Computed values

Q: What does hybrid DFT (HSE06) give for Co at the Ir position in CrFe4Ir (F-43m, #216) (1 out of 4)?
A: The substitution energy is 1.2 eV.

Q: What does PET-OMat-S (machine-learned potential) give for Hf substituting for Zr in Zr2CuAl5 (Pbam) (1 in 8)?
A: The substitution energy is 0.4 eV.

Task: estimate the DFT-PBEsol result for Se at the S position in HfZrCS (P-3m1, #164) (1 out of 8).
Answer: substitution energy 0.8 eV

Task: estimate the hybrid DFT (HSE06) result for Al at the Ge position in Ti2Co3Ge (P63/mmc, #194) (1 out of 6) (remark: doubtful: it includes the strain energy of another functional's geometry).
Answer: substitution energy 0.4 eV

Task: estimate the rVV10 result for Cl at the Se position (site 3 of 3) in Ta2PdSe6 (C2/m, #12) (1 out of 30).
Answer: substitution energy -0.8 eV

Q: What does hybrid DFT (HSE06) give for Sb substituting for Te (4-fold site) in K6InTe4Cl (P63mc) (1 in 8) (remark: doubtful: it includes the strain energy of another functional's geometry)?
A: The substitution energy is 2.4 eV.

Q: What does r2SCAN+rVV10 give for As at the S position (2-fold site) in orthorhombic diantimony trisulfide (1 out of 24) (remark: doubtful: it includes the strain energy of another functional's geometry)?
A: The substitution energy is 1.6 eV.

Task: estimate the DFT-PBEsol result for Ga at the Si position (site 2 of 5) in Si4C (Imm2, #44) (1 out of 40) (remark: doubtful: it relaxed to a cell whose proportions differ from the given one's by over 8%).
Answer: substitution energy 0.6 eV

Task: estimate the DFT (r2SCAN) result for Re at the Si position (4-fold site) in BaSi4O9 (P-6c2, #188) (1 out of 8).
Answer: substitution energy 6.8 eV

Task: estimate the DFT (LDA) result for In at the Bi position in Ca4Bi2Sb (I-42d, #122) (1 out of 8) (remark: doubtful: it includes the strain energy of another functional's geometry).
Answer: substitution energy 0.9 eV

Task: estimate the DFT (r2SCAN) result for Mo at the Mn position in orthorhombic MnAl6 (1 out of 4).
Answer: substitution energy 0.1 eV

Q: What does DFT-PBEsol give for Ti at the Hf position in Hf2Ta3Nb3C8 (C2/m, #12) (1 out of 4)?
A: The substitution energy is 0.1 eV.

Q: What does vdW-DF-C09 give for Ag at the Zr position in Zr4Co7Ge6 (Im-3m, #229) (1 out of 8) (remark: doubtful: it includes the strain energy of another functional's geometry)?
A: The substitution energy is 3.0 eV.

Task: estimate the hybrid DFT (HSE06) result for Zn at the vanadium position in D022 vanadium trialuminide (1 out of 9).
Answer: substitution energy 2.8 eV

Q: What does DFT (LDA) give for Cd substituting for In (site 4 of 5) in In5Ga2As7 (Cm) (1 in 15) (remark: doubtful: it includes the strain energy of another functional's geometry)?
A: The substitution energy is 0.8 eV.

Q: What does PET-OMat-S (machine-learned potential) give for Zn substituting for Cd in Ag2CdGeS4 (Pna21) (1 in 4)?
A: The substitution energy is -0.2 eV.